Computed values

Within r2SCAN+rVV10, Mg2ZnSb2 in P3m1 is found to have a net moment of 0.00 μB per atom.
Within DFT-r2SCAN, CsV3GeSb4 in P6/mmm is found to have a net moment of 0.00 μB per atom.
Within r2SCAN+U, LiCoVF6 in P42nm is found to have a net moment of 0.00 μB per atom.
Gd6Mg2Zn in P-62m was studied in DFT-PBE, where its net moment equals 0.00 μB per atom.
Within DFT-HSE06, CsRb2OCl in I4/mcm is found to have a net moment of 0.00 μB per atom.
Within DFT-PBE, Sc2(SO4)3 in R32 is found to have a net moment of 0.00 μB per atom.
Ba3In2O4Te2 in Amm2 was studied in r2SCAN+rVV10, where its net moment equals 0.00 μB per atom.
Bi2FeGaO6 in C2/m was studied in r2SCAN+U, where its net moment equals 0.00 μB per atom.
Within r2SCAN+rVV10, Cs2BaI4 in I-42d is found to have a net moment of 0.00 μB per atom.
Within DFT-PBE, DyNi4B4 in R-3m (remark: 4f moments left out) is found to have a net moment of 0.00 μB per atom.
Within DFT-r2SCAN, Ba2BiF in I4/mmm is found to have a net moment of 0.00 μB per atom.
Mg3PoSe2 in P63/mmc was studied in r2SCAN+rVV10, where its net moment equals 0.00 μB per atom.
PNH3Cl3 in P21/m was studied in r2SCAN+D4, where its net moment equals 0.00 μB per atom.
Be2ZnAs2 in P-3m1 was studied in DFT-r2SCAN, where its net moment equals 0.00 μB per atom.
Within r2SCAN+U, K2WCl6 in C2/m is found to have a net moment of 0.00 μB per atom.
BeFe2Se4 in I-4 was studied in r2SCAN+rVV10, where its net moment equals 0.00 μB per atom.
Within DFT-r2SCAN, TlFeBr2F in I4/mmm is found to have a net moment of 0.00 μB per atom.
Ir2In5 in I4/mmm was studied in DFT-r2SCAN, where its net moment equals 0.00 μB per atom.
NaAgAl2S4 in Pc was studied in DFT-PBE, where its net moment equals 0.00 μB per atom.
NiCoMnO4 in Imma was studied in r2SCAN+U, where its net moment equals 0.14 μB per atom.
Na2RuNbO6 in P21/c was studied in r2SCAN+rVV10, where its net moment equals 0.00 μB per atom.
Within DFT-PBE, Ba2IrH5 in P4/nmm is found to have a net moment of 0.00 μB per atom.
Within r2SCAN+rVV10, Ra2BiTe in C2/m is found to have a net moment of 0.00 μB per atom.
Within DFT-PBE, CuMn2O4 in Fd-3m is found to have a net moment of 0.71 μB per atom.
CsYTe2 in P63/mmc was studied in r2SCAN+rVV10, where its net moment equals 0.00 μB per atom.
Within DFT-PBEsol, Li2BeF4 in Fd-3m is found to have a net moment of 0.00 μB per atom.
ScCrIr2B2 in Cmmm was studied in DFT-r2SCAN, where its net moment equals 0.00 μB per atom.
Within DFT-PBE, CoZn in Pm-3m is found to have a net moment of 0.31 μB per atom.
Within DFT-r2SCAN, Cs3KPb4 in P-4n2 is found to have a net moment of 0.00 μB per atom.
Within DFT-PBEsol, NaRh6Ge4 in P-6m2 is found to have a net moment of 0.00 μB per atom.
GdMgAg2 in Fm-3m was studied in r2SCAN+rVV10 (remark: the magnetic order is undecided), where its net moment equals 0.00 μB per atom.
C15 LuRh2 in Fd-3m was studied in DFT-r2SCAN, where its net moment equals 0.00 μB per atom.